Relaxed structures from a DFT study of interstitial O at the Σ3 (111)[1-10] symmetric tilt grain boundary in CsCl-type NiAl

They can include metastable forms and reference structures, such as a clean host or a free molecule. Learned potentials proposed many of the starting structures, and made any amorphous part.

A slab (64 Al, 64 Ni and 1 O atoms), relaxed in r2SCAN with the first 20 atoms held:
129
Lattice="8.0999 0 0 4.05 7.0148 0 0 0 38.69" pbc="T T F"
Al 3.035 1.76 18.097
Al 7.085 1.76 18.097
Al 5.06 5.267 18.097
Al 9.11 5.267 18.097
Ni 5.06 2.929 18.69
Ni 9.11 2.929 18.69
Ni 7.085 6.436 18.69
Ni 11.135 6.436 18.69
Al 1.01 0.59 19.867
Al 5.06 0.59 19.867
Al 3.035 4.098 19.867
Al 7.085 4.098 19.867
Ni 5.06 2.929 21.057
Ni 9.11 2.929 21.057
Ni 7.085 6.436 21.057
Ni 11.135 6.436 21.057
Al 3.035 1.76 21.625
Al 7.085 1.76 21.625
Al 5.06 5.267 21.625
Al 9.11 5.267 21.625
O 7.079 3.153 5.851
Al 5.356 2.815 6.406
Al 8.803 2.816 6.406
Al 11.129 6.498 6.525
Al 7.079 6.578 6.552
Ni 3.028 4.078 7.254
Ni 0.991 0.615 7.373
Ni 5.067 0.615 7.373
Ni 7.079 4.294 7.471
Al 3.029 1.788 8.037
Al 5.005 5.277 8.014
Al 9.153 5.277 8.015
Al 7.079 1.709 8.247
Ni 5.049 2.935 8.862
Ni 9.109 2.935 8.862
Ni 7.079 6.432 8.951
Ni 11.129 6.406 8.997
Al 3.03 4.077 9.736
Al 1.008 0.587 9.795
Al 5.052 0.587 9.795
Al 7.08 4.088 9.811
Ni 3.03 1.75 10.564
Ni 5.04 5.253 10.582
Ni 9.12 5.253 10.582
Ni 7.08 1.742 10.684
Al 5.044 2.923 11.399
Al 9.116 2.923 11.4
Al 7.08 6.426 11.42
Al 11.13 6.421 11.44
Ni 1.007 0.591 12.276
Ni 5.054 0.591 12.276
Ni 3.031 4.09 12.258
Ni 7.081 4.083 12.26
Al 3.031 1.757 13.076
Al 7.081 1.754 13.115
Al 5.057 5.261 13.077
Al 9.105 5.261 13.078
Ni 5.05 2.927 13.882
Ni 9.113 2.927 13.882
Ni 7.081 6.434 13.872
Ni 11.131 6.425 13.897
Al 3.032 4.093 14.746
Al 7.082 4.096 14.746
Al 1.01 0.587 14.752
Al 5.054 0.587 14.752
Ni 3.033 1.759 15.57
Ni 7.083 1.755 15.579
Ni 5.056 5.263 15.567
Ni 9.11 5.263 15.567
Al 5.058 2.927 16.341
Al 9.109 2.927 16.341
Al 7.083 6.433 16.338
Al 11.133 6.432 16.344
Ni 1.011 0.59 17.282
Ni 5.058 0.59 17.282
Ni 3.034 4.095 17.283
Ni 7.084 4.098 17.278
Ni 1.01 0.59 22.461
Ni 5.06 0.59 22.461
Ni 3.035 4.097 22.461
Ni 7.085 4.097 22.462
Al 5.06 2.926 23.397
Al 9.11 2.926 23.397
Al 7.085 6.433 23.397
Al 11.135 6.433 23.397
Ni 3.035 1.756 24.157
Ni 7.086 1.756 24.157
Ni 5.061 5.263 24.157
Ni 9.111 5.263 24.157
Al 1.011 0.586 24.991
Al 5.061 0.586 24.991
Al 3.036 4.094 24.991
Al 7.086 4.094 24.991
Ni 5.061 2.925 25.845
Ni 9.111 2.925 25.845
Ni 7.086 6.433 25.845
Ni 11.136 6.432 25.845
Al 3.036 1.754 26.654
Al 7.086 1.754 26.654
Al 5.061 5.262 26.654
Al 9.111 5.262 26.654
Ni 1.011 0.585 27.468
Ni 5.061 0.585 27.468
Ni 3.036 4.092 27.468
Ni 7.086 4.092 27.468
Al 5.061 2.924 28.331
Al 9.111 2.924 28.331
Al 7.086 6.431 28.331
Al 11.136 6.431 28.331
Ni 3.036 1.754 29.137
Ni 7.086 1.754 29.137
Ni 5.061 5.261 29.137
Ni 9.111 5.261 29.137
Al 1.011 0.585 29.917
Al 5.061 0.585 29.916
Al 3.036 4.093 29.917
Al 7.086 4.093 29.916
Ni 5.061 2.922 30.858
Ni 9.111 2.922 30.858
Ni 7.086 6.43 30.858
Ni 11.136 6.43 30.858
Al 3.036 1.753 31.673
Al 7.086 1.753 31.673
Al 5.061 5.261 31.673
Al 9.111 5.261 31.673
Ni 1.011 0.584 32.184
Ni 5.061 0.584 32.184
Ni 3.036 4.092 32.184
Ni 7.086 4.092 32.184

A slab (64 Al, 64 Ni and 1 O atoms), relaxed in r2SCAN with the first 20 atoms held:
129
Lattice="8.0999 0 0 4.05 7.0148 0 0 0 38.69" pbc="T T F"
Al 3.035 1.76 18.097
Al 7.085 1.76 18.097
Al 5.06 5.267 18.097
Al 9.11 5.267 18.097
Ni 5.06 2.929 18.69
Ni 9.11 2.929 18.69
Ni 7.085 6.436 18.69
Ni 11.135 6.436 18.69
Al 1.01 0.59 19.867
Al 5.06 0.59 19.867
Al 3.035 4.098 19.867
Al 7.085 4.098 19.867
Ni 5.06 2.929 21.057
Ni 9.11 2.929 21.057
Ni 7.085 6.436 21.057
Ni 11.135 6.436 21.057
Al 3.035 1.76 21.625
Al 7.085 1.76 21.625
Al 5.06 5.267 21.625
Al 9.11 5.267 21.625
Al 5.061 2.925 6.523
Al 9.111 2.925 6.523
Al 7.086 6.432 6.523
Al 11.136 6.432 6.523
Ni 1.011 0.583 7.367
Ni 5.061 0.583 7.367
Ni 3.036 4.09 7.367
Ni 7.086 4.09 7.367
Al 3.036 1.753 8.04
Al 7.086 1.753 8.04
Al 5.061 5.26 8.04
Al 9.111 5.26 8.04
Ni 5.061 2.921 8.956
Ni 9.111 2.921 8.956
Ni 7.086 6.429 8.956
Ni 11.136 6.429 8.956
Al 1.011 0.585 9.782
Al 5.061 0.585 9.782
Al 3.036 4.092 9.782
Al 7.086 4.092 9.782
Ni 3.036 1.755 10.591
Ni 7.086 1.755 10.591
Ni 5.061 5.262 10.591
Ni 9.111 5.262 10.591
Al 5.061 2.924 11.422
Al 9.111 2.924 11.422
Al 7.086 6.431 11.422
Al 11.136 6.431 11.422
Ni 1.011 0.588 12.27
Ni 5.061 0.588 12.27
Ni 3.036 4.096 12.27
Ni 7.086 4.096 12.27
Al 3.036 1.757 13.083
Al 7.086 1.756 13.083
Al 5.061 5.264 13.083
Al 9.111 5.264 13.083
Ni 5.061 2.925 13.886
Ni 9.111 2.925 13.886
Ni 7.086 6.432 13.886
Ni 11.136 6.432 13.886
Al 1.011 0.588 14.75
Al 5.061 0.588 14.75
Al 3.036 4.095 14.75
Al 7.086 4.095 14.75
Ni 3.036 1.757 15.568
Ni 7.085 1.757 15.569
Ni 5.06 5.264 15.568
Ni 9.111 5.264 15.568
Al 5.06 2.927 16.342
Al 9.11 2.927 16.341
Al 7.085 6.434 16.342
Al 11.135 6.434 16.342
Ni 1.01 0.59 17.281
Ni 5.06 0.59 17.282
Ni 3.035 4.098 17.282
Ni 7.085 4.098 17.282
Ni 1.01 0.59 22.464
Ni 5.06 0.59 22.46
Ni 3.035 4.098 22.46
Ni 7.084 4.097 22.46
Al 5.054 2.924 23.398
Al 9.107 2.927 23.399
Al 7.083 6.432 23.399
Al 11.131 6.432 23.397
Ni 3.029 1.754 24.16
Ni 7.078 1.754 24.15
Ni 5.054 5.26 24.151
Ni 9.108 5.263 24.159
Al 1.004 0.585 24.989
Al 5.054 0.586 24.993
Al 3.03 4.093 24.993
Al 7.081 4.094 24.987
Ni 5.051 2.923 25.844
Ni 11.127 6.43 25.846
Ni 9.105 2.925 25.851
Ni 7.08 6.433 25.851
Al 7.077 1.755 26.642
Al 5.054 5.26 26.643
Al 3.03 1.755 26.658
Al 9.105 5.263 26.657
Ni 1.004 0.585 27.461
Ni 5.055 0.588 27.478
Ni 3.033 4.093 27.478
Ni 7.082 4.094 27.457
Al 5.052 2.923 28.339
Al 9.104 2.921 28.326
Al 7.077 6.433 28.326
Al 11.12 6.426 28.33
Ni 7.078 1.739 29.104
Ni 5.04 5.268 29.106
Ni 3.028 1.754 29.162
Ni 9.094 5.256 29.154
Al 0.987 0.576 29.913
Al 5.061 0.579 29.932
Al 3.027 4.103 29.932
Al 7.059 4.082 29.898
Ni 9.11 2.959 30.827
Ni 7.113 6.417 30.827
Ni 5.074 2.935 30.871
Ni 11.107 6.418 30.883
Al 2.843 1.647 31.648
Al 7.126 1.794 31.616
Al 5.112 5.282 31.617
Al 9.183 5.308 31.736
Ni 0.895 0.522 32.205
Ni 5.101 0.731 32.226
Ni 3.177 4.06 32.226
Ni 7.168 4.144 32.16
O 4.056 2.347 32.713

A slab (64 Al, 64 Ni and 1 O atoms), relaxed in r2SCAN with the first 20 atoms held:
129
Lattice="8.0999 0 0 4.05 7.0148 0 0 0 38.69" pbc="T T F"
Al 3.035 1.76 18.097
Al 7.085 1.76 18.097
Al 5.06 5.267 18.097
Al 9.11 5.267 18.097
Ni 5.06 2.929 18.69
Ni 9.11 2.929 18.69
Ni 7.085 6.436 18.69
Ni 11.135 6.436 18.69
Al 1.01 0.59 19.867
Al 5.06 0.59 19.867
Al 3.035 4.098 19.867
Al 7.085 4.098 19.867
Ni 5.06 2.929 21.057
Ni 9.11 2.929 21.057
Ni 7.085 6.436 21.057
Ni 11.135 6.436 21.057
Al 3.035 1.76 21.625
Al 7.085 1.76 21.625
Al 5.06 5.267 21.625
Al 9.11 5.267 21.625
Al 5.061 2.924 6.523
Al 9.111 2.924 6.523
Al 7.086 6.432 6.523
Al 11.136 6.432 6.523
Ni 1.011 0.583 7.367
Ni 5.061 0.583 7.367
Ni 3.036 4.09 7.367
Ni 7.086 4.09 7.367
Al 3.036 1.753 8.04
Al 7.086 1.753 8.04
Al 5.061 5.26 8.04
Al 9.111 5.26 8.04
Ni 5.061 2.921 8.956
Ni 9.111 2.921 8.956
Ni 7.086 6.429 8.956
Ni 11.136 6.429 8.956
Al 1.011 0.585 9.781
Al 5.061 0.585 9.781
Al 3.036 4.092 9.781
Al 7.086 4.092 9.781
Ni 3.036 1.755 10.591
Ni 7.086 1.755 10.591
Ni 5.061 5.262 10.591
Ni 9.111 5.262 10.591
Al 5.061 2.924 11.422
Al 9.111 2.924 11.422
Al 7.086 6.431 11.422
Al 11.136 6.431 11.422
Ni 1.011 0.588 12.27
Ni 5.061 0.588 12.27
Ni 3.036 4.096 12.27
Ni 7.086 4.096 12.27
Al 3.036 1.756 13.083
Al 7.086 1.756 13.083
Al 5.061 5.264 13.083
Al 9.111 5.264 13.083
Ni 5.061 2.925 13.886
Ni 9.111 2.925 13.886
Ni 7.086 6.432 13.886
Ni 11.136 6.432 13.886
Al 1.01 0.588 14.75
Al 5.06 0.588 14.75
Al 3.035 4.095 14.75
Al 7.085 4.095 14.75
Ni 3.036 1.757 15.568
Ni 7.085 1.757 15.568
Ni 5.061 5.264 15.568
Ni 9.11 5.264 15.568
Al 5.06 2.927 16.341
Al 9.11 2.927 16.341
Al 7.085 6.434 16.341
Al 11.135 6.434 16.341
Ni 1.01 0.59 17.281
Ni 5.06 0.59 17.282
Ni 3.035 4.098 17.282
Ni 7.085 4.098 17.282
Ni 1.011 0.59 22.464
Ni 5.06 0.589 22.46
Ni 3.037 4.097 22.461
Ni 7.085 4.097 22.46
Al 5.066 2.923 23.398
Al 9.113 2.926 23.399
Al 7.09 6.431 23.397
Al 11.137 6.431 23.399
Ni 3.043 1.753 24.151
Ni 7.092 1.753 24.16
Ni 5.067 5.259 24.151
Ni 9.113 5.262 24.159
Al 1.017 0.584 24.99
Al 5.066 0.584 24.993
Al 3.04 4.092 24.987
Al 7.091 4.091 24.993
Ni 5.07 2.921 25.844
Ni 7.094 6.429 25.846
Ni 9.116 2.923 25.851
Ni 11.141 6.431 25.851
Al 3.044 1.753 26.643
Al 5.067 5.258 26.643
Al 7.091 1.753 26.658
Al 9.116 5.261 26.657
Ni 1.017 0.583 27.462
Ni 5.066 0.586 27.478
Ni 3.039 4.092 27.457
Ni 7.089 4.09 27.478
Al 5.069 2.92 28.339
Al 9.117 2.919 28.327
Al 7.101 6.424 28.33
Al 11.145 6.431 28.327
Ni 3.044 1.737 29.105
Ni 5.081 5.265 29.107
Ni 7.094 1.751 29.162
Ni 9.127 5.253 29.153
Al 1.035 0.574 29.914
Al 5.061 0.576 29.932
Al 3.062 4.079 29.899
Al 7.095 4.1 29.932
Ni 9.112 2.956 30.828
Ni 11.109 6.415 30.828
Ni 5.047 2.933 30.871
Ni 7.115 6.415 30.884
Al 7.278 1.644 31.647
Al 2.996 1.791 31.617
Al 5.01 5.279 31.618
Al 9.039 5.305 31.736
Ni 1.126 0.519 32.205
Ni 5.021 0.728 32.226
Ni 2.955 4.14 32.16
Ni 6.945 4.057 32.226
O 6.065 2.344 32.714

A slab (64 Al, 64 Ni and 1 O atoms), relaxed in r2SCAN with the first 20 atoms held:
129
Lattice="8.0999 0 0 4.05 7.0148 0 0 0 38.69" pbc="T T F"
Al 3.035 1.76 18.097
Al 7.085 1.76 18.097
Al 5.06 5.267 18.097
Al 9.11 5.267 18.097
Ni 5.06 2.929 18.69
Ni 9.11 2.929 18.69
Ni 7.085 6.436 18.69
Ni 11.135 6.436 18.69
Al 1.01 0.59 19.867
Al 5.06 0.59 19.867
Al 3.035 4.098 19.867
Al 7.085 4.098 19.867
Ni 5.06 2.929 21.057
Ni 9.11 2.929 21.057
Ni 7.085 6.436 21.057
Ni 11.135 6.436 21.057
Al 3.035 1.76 21.625
Al 7.085 1.76 21.625
Al 5.06 5.267 21.625
Al 9.11 5.267 21.625
O 10.53 6.075 4.942
Al 9.164 5.292 5.662
Al 11.389 6.586 6.345
Al 9.139 2.787 6.508
Al 6.983 6.528 6.505
Ni 7.257 4.193 7.334
Ni 5.059 0.434 7.438
Ni 1.028 0.595 7.41
Ni 2.905 4.165 7.437
Al 3.092 1.787 8.014
Al 7.029 1.811 8.003
Al 5.08 5.187 8.004
Al 9.105 5.259 8.321
Ni 5.035 2.911 8.89
Ni 11.163 6.447 8.857
Ni 9.088 2.877 8.985
Ni 7.035 6.435 8.984
Al 0.991 0.576 9.801
Al 5.055 0.587 9.797
Al 3.033 4.09 9.797
Al 7.061 4.08 9.765
Ni 3.023 1.749 10.575
Ni 7.074 1.75 10.566
Ni 5.05 5.256 10.565
Ni 9.092 5.253 10.696
Al 5.054 2.922 11.396
Al 9.099 2.914 11.435
Al 7.07 6.429 11.435
Al 11.133 6.432 11.406
Ni 1.005 0.586 12.272
Ni 5.064 0.586 12.261
Ni 3.034 4.101 12.261
Ni 7.08 4.094 12.277
Al 3.035 1.757 13.078
Al 7.077 1.754 13.076
Al 5.053 5.26 13.075
Al 9.106 5.263 13.122
Ni 5.056 2.925 13.873
Ni 9.103 2.914 13.896
Ni 7.07 6.434 13.896
Ni 11.136 6.434 13.895
Al 5.055 0.588 14.746
Al 3.032 4.092 14.746
Al 1.005 0.586 14.752
Al 7.078 4.092 14.751
Ni 3.028 1.754 15.57
Ni 7.081 1.753 15.571
Ni 5.054 5.264 15.57
Ni 9.105 5.261 15.586
Al 5.057 2.925 16.337
Al 9.107 2.924 16.344
Al 7.08 6.434 16.344
Al 11.133 6.433 16.344
Ni 1.009 0.589 17.285
Ni 5.06 0.591 17.276
Ni 3.036 4.097 17.277
Ni 7.084 4.097 17.278
Ni 1.01 0.59 22.46
Ni 5.06 0.59 22.461
Ni 3.035 4.097 22.462
Ni 7.085 4.097 22.461
Al 5.06 2.926 23.397
Al 9.111 2.926 23.397
Al 7.085 6.434 23.397
Al 11.135 6.434 23.397
Ni 3.035 1.756 24.157
Ni 7.085 1.756 24.157
Ni 5.061 5.264 24.157
Ni 9.11 5.264 24.157
Al 1.01 0.587 24.99
Al 5.06 0.587 24.99
Al 3.035 4.094 24.99
Al 7.085 4.094 24.991
Ni 5.061 2.925 25.845
Ni 9.11 2.925 25.845
Ni 7.085 6.433 25.845
Ni 11.136 6.433 25.845
Al 3.035 1.755 26.653
Al 7.085 1.755 26.653
Al 5.06 5.263 26.653
Al 9.11 5.263 26.653
Ni 1.01 0.586 27.467
Ni 5.06 0.586 27.466
Ni 3.035 4.093 27.466
Ni 7.085 4.093 27.467
Al 5.06 2.925 28.331
Al 9.11 2.925 28.331
Al 7.085 6.432 28.33
Al 11.135 6.432 28.33
Ni 3.035 1.755 29.136
Ni 7.085 1.755 29.136
Ni 5.06 5.262 29.136
Ni 9.11 5.262 29.136
Al 1.01 0.586 29.916
Al 5.06 0.586 29.916
Al 3.035 4.093 29.916
Al 7.085 4.093 29.916
Ni 5.06 2.923 30.857
Ni 9.11 2.923 30.857
Ni 7.085 6.43 30.857
Ni 11.135 6.43 30.857
Al 3.035 1.754 31.672
Al 7.085 1.754 31.672
Al 5.06 5.261 31.672
Al 9.11 5.261 31.672
Ni 1.011 0.585 32.183
Ni 5.061 0.585 32.183
Ni 3.036 4.092 32.183
Ni 7.086 4.092 32.183

A slab (64 Al and 64 Ni atoms), relaxed in r2SCAN with the first 20 atoms held:
128
Lattice="8.0999 0 0 4.05 7.0148 0 0 0 38.69" pbc="T T F"
Al 3.035 1.76 18.097
Al 7.085 1.76 18.097
Al 5.06 5.267 18.097
Al 9.11 5.267 18.097
Ni 5.06 2.929 18.69
Ni 9.11 2.929 18.69
Ni 7.085 6.436 18.69
Ni 11.135 6.436 18.69
Al 1.01 0.59 19.867
Al 5.06 0.59 19.867
Al 3.035 4.098 19.867
Al 7.085 4.098 19.867
Ni 5.06 2.929 21.057
Ni 9.11 2.929 21.057
Ni 7.085 6.436 21.057
Ni 11.135 6.436 21.057
Al 3.035 1.76 21.625
Al 7.085 1.76 21.625
Al 5.06 5.267 21.625
Al 9.11 5.267 21.625
Al 9.11 5.263 5.761
Al 9.111 2.773 6.49
Al 6.954 6.51 6.488
Al 11.267 6.509 6.488
Ni 5.061 0.372 7.356
Ni 1.011 0.586 7.38
Ni 2.851 4.2 7.354
Ni 7.27 4.2 7.353
Al 3.102 1.794 8.003
Al 7.019 1.794 8.001
Al 5.06 5.186 8.002
Al 9.11 5.262 8.379
Ni 5.061 2.924 8.86
Ni 9.11 2.878 8.945
Ni 7.045 6.454 8.944
Ni 11.174 6.454 8.944
Al 1.01 0.587 9.79
Al 5.06 0.604 9.772
Al 3.05 4.086 9.771
Al 7.07 4.086 9.771
Ni 3.03 1.753 10.569
Ni 7.091 1.753 10.568
Ni 5.06 5.27 10.569
Ni 9.11 5.264 10.727
Al 5.06 2.926 11.376
Al 9.11 2.918 11.421
Al 7.078 6.437 11.422
Al 11.142 6.437 11.422
Ni 1.01 0.59 12.273
Ni 5.06 0.59 12.265
Ni 3.035 4.097 12.264
Ni 7.085 4.097 12.264
Al 3.039 1.76 13.074
Al 7.081 1.76 13.074
Al 5.06 5.261 13.073
Al 9.11 5.266 13.131
Ni 5.06 2.927 13.857
Ni 9.11 2.916 13.894
Ni 7.074 6.44 13.895
Ni 11.145 6.44 13.894
Al 5.06 0.592 14.747
Al 3.038 4.095 14.746
Al 7.082 4.095 14.746
Al 1.01 0.589 14.752
Ni 3.033 1.757 15.569
Ni 7.086 1.757 15.569
Ni 5.06 5.268 15.568
Ni 9.11 5.264 15.589
Al 5.06 2.927 16.333
Al 9.11 2.926 16.344
Al 7.084 6.436 16.343
Al 11.136 6.436 16.343
Ni 1.01 0.59 17.287
Ni 5.06 0.592 17.276
Ni 3.036 4.097 17.276
Ni 7.084 4.097 17.276
Ni 1.01 0.59 22.461
Ni 5.06 0.59 22.462
Ni 3.035 4.097 22.462
Ni 7.085 4.097 22.462
Al 5.06 2.926 23.398
Al 9.11 2.926 23.397
Al 7.085 6.434 23.397
Al 11.135 6.434 23.397
Ni 3.035 1.756 24.158
Ni 7.085 1.756 24.158
Ni 5.06 5.263 24.158
Ni 9.11 5.264 24.157
Al 1.01 0.587 24.991
Al 5.06 0.587 24.991
Al 3.035 4.094 24.991
Al 7.085 4.094 24.991
Ni 5.06 2.925 25.846
Ni 9.11 2.925 25.846
Ni 7.085 6.433 25.845
Ni 11.135 6.433 25.845
Al 3.035 1.755 26.654
Al 7.085 1.755 26.654
Al 5.06 5.262 26.654
Al 9.11 5.262 26.654
Ni 1.01 0.586 27.467
Ni 5.06 0.586 27.467
Ni 3.035 4.093 27.467
Ni 7.085 4.093 27.467
Al 5.06 2.925 28.331
Al 9.11 2.925 28.331
Al 7.085 6.432 28.331
Al 11.135 6.432 28.331
Ni 3.035 1.754 29.136
Ni 7.085 1.754 29.136
Ni 5.06 5.262 29.136
Ni 9.11 5.262 29.136
Al 1.01 0.586 29.916
Al 5.06 0.586 29.916
Al 3.035 4.093 29.916
Al 7.085 4.093 29.916
Ni 5.06 2.923 30.858
Ni 9.11 2.923 30.858
Ni 7.085 6.43 30.858
Ni 11.135 6.43 30.858
Al 3.035 1.754 31.673
Al 7.085 1.754 31.673
Al 5.06 5.261 31.673
Al 9.11 5.261 31.673
Ni 1.01 0.585 32.184
Ni 5.06 0.585 32.183
Ni 3.035 4.092 32.184
Ni 7.085 4.092 32.184
